DFT results

formula & symmetry & system & theory & remark & result \\
\hline
(010)-oriented V$_{2}$Se$_{9}$ surface & C2/c & terminated by 3 Se over 2 Se & r²SCAN+rVV10 & - & Δz of surface Se (positive away from the slab center) 0.02 angstrom \\
MoNBr$_{3}$ & P$\bar{1}$ & - & r²SCAN+rVV10 & - & hull distance 97 meV atom⁻¹; cohesive energy per atom 3.58 eV per atom; mass per unit volume 4.26 g/cm^3 \\
Sr3Cu2Sc2O5S2 & I4/mmm & (101) surface, ending in ScO over O, from the bulk band edges & HSE06 hybrid DFT & - & IP 4.52 eV \\
(100)-oriented YRh$_{2}$ surface & Fd$\bar{3}$m & terminated by half a layer of Rh over Y & r2SCAN meta-GGA & - & isotropic surface stress f (tensile positive) 2.2 N/m \\
BaTi$_{x}$Sn$_{1-x}$O$_{3}$ (x = 0.095) & Pm$\bar{3}$m & random substitutional alloy & r2SCAN meta-GGA & - & mixing enthalpy ΔH$_{mix}$ -0.9 meV atom⁻¹; regular-solution coefficient of the mixing energy -0.049 eV per shared site; mass per unit volume 7.07 g/cm^3; volume in excess of the Vegard's law prediction 0.0 % \\
Cu$_{2}$GeS$_{3}$ & Imm2 & H interstitial, at the chemical potential limit most favorable to the defect & r²SCAN with HSE06 band edges & further charges may be stable & E$_{form}$ (E$_{F}$ at midgap) 1.50 eV \\
CoSbS$_{3}$ & Pnma & Sb-on-S antisite, multiplicity 4, Wyckoff letter c, fractional position 0.5, 0.25, 0.6 & r²SCAN with HSE06 band edges & further charges may be stable & N$_{unpaired}$ (q = 0) 1; N$_{unpaired}$ (q = -1) 0.00 \\
Ba$_{3}$TiS$_{5}$ & I4/mcm & interstitial Ba & r²SCAN+rVV10 with HSE06 band edges & further charges may be stable & 0–0 transition energy for hole capture starting from charge state +1 1.59 eV; relaxation energy E$_{rel}$ (hole capture, initial charge +1) 0.46 eV; average vibrational quantum for hole capture by a center of charge +1 30 meV; S (Huang–Rhys, lower bound) for h⁺ capture at q = +1 15.6; classical hole capture barrier (q = +1) 0.69 eV; peak emission energy E$_{em}$ for hole capture at charge +1 (if radiative) 1.13 eV \\